First-principles data

| Formula | Case | Theory | Remark | Aluminum partial atomic charge (IAO scheme, ground state) [e] |
|---|---|---|---|---|
| amorphous Al2O3/amorphous InGaZn4O7 heterostructure | Al atom (bonded to 5 O at 1.74 to 2.09 Å; 5.4 Å into the amorphous Al2O3 from the interface) in a stack | HSE | one small model of the interface | 1.31 |
| amorphous Al2O3/amorphous SiO2 heterostructure | Al atom (bonded to 3 O at 1.73 to 1.88 Å; 1.6 Å from the defect's centre; 1.1 Å into the amorphous Al2O3 from the interface) at an O vacancy (charge 0; 1.2 Å into the amorphous Al2O3 from the interface) in a stack | HSE | one small model of the interface | 0.90 |
| Al2O3/4H-SiC(0001) | Al atom (bonded to 3 O at 1.81 to 1.85 Å and 1 C at 2.02 Å; 1.3 Å into the amorphous Al2O3 from the interface at the C face (000-1) of 4H-SiC) in a stack | HSE | one small model of the interface | 1.20 |
| Al2O3/cation-terminated In0.5Ga0.5As(001) | Al atom (bonded to 6 O at 1.84 to 2.25 Å; 3.1 Å into the amorphous Al2O3 from the interface) in a stack | HSE | one small model of the interface; the alloy is an ordered stand-in | 1.27 |
| pseudomorphic In0.5Al0.5As/In0.5Ga0.5As(001) | Al atom (bonded to 4 As at 2.48 Å; 0.7 Å into the In0.5Al0.5As from the interface) in a stack | HSE | one small model of the interface; the alloy is an ordered stand-in | 0.33 |
| amorphous ZrO2/amorphous Al2O3 heterostructure | Al atom (bonded to 1 H at 1.71 Å and 5 O at 1.82 to 1.92 Å; bonded to the added H; 0.1 Å into the amorphous Al2O3 from the interface) at interstitial H (charge -1; 0.3 Å into the amorphous ZrO2 from the interface) in a stack | HSE | one small model of the interface | 1.06 |
| Al2O3 on the In-terminated (001) face of InP | Al atom (bonded to 5 O at 1.86 to 1.96 Å; 4.5 Å into the amorphous Al2O3 from the interface) in a stack | HSE | one small model of the interface | 1.33 |
| Al0.25Ga0.75N(0001) with an overlayer of Al2O3 | Al atom (bonded to 3 O at 1.75 to 1.85 Å and 1 N at 1.88 Å; 3.6 Å from the defect's centre; 0.8 Å into the amorphous Al2O3 from the interface at the N face (000-1) of Al0.25Ga0.75N) at an O vacancy (charge 0; 2.9 Å into the amorphous Al2O3 from the interface at the N face (000-1) of Al0.25Ga0.75N) in a stack | HSE | one small model of the interface; the glass has partly ordered | 1.26 |
| amorphous Al2O3/amorphous InGaZnO4 heterostructure | Al atom (bonded to 3 O at 1.76 to 1.78 Å and 1 N at 1.82 Å; bonded to the added N; 0.5 Å into the amorphous Al2O3 from the interface) at an O vacancy with added NH (charge 0; 1.2 Å into the amorphous InGaZnO4 from the interface) in a stack | HSE | one small model of the interface | 1.27 |
| GaN(0001) with an overlayer of Al2O3 | Al atom (bonded to 5 O at 1.82 to 1.93 Å; 2.3 Å from the defect's centre; 4.2 Å into the amorphous Al2O3 from the interface at the N face (000-1) of GaN) at interstitial H (charge +1; 3.5 Å into the amorphous Al2O3 from the interface at the N face (000-1) of GaN) in a stack | HSE | one small model of the interface; the glass has partly ordered; includes a wider rearrangement of the stack | 1.33 |
| orthorhombic HfO2(100)/amorphous Al2O3 stack | Al atom (bonded to 5 O at 1.80 to 1.92 Å; 0.8 Å into the amorphous Al2O3 from the interface) in a stack | HSE | one small model of the interface | 1.27 |
| pseudomorphic AlAs/GaAs(001) | Al atom (bonded to 4 As at 2.45 to 2.46 Å; 0.7 Å into the AlAs from the interface) in a stack | HSE | one small model of the interface | 0.32 |